## Fe7Ga12 (P-1)
DFT-r2SCAN results
DOS at E_F: 0.41 per eV per atom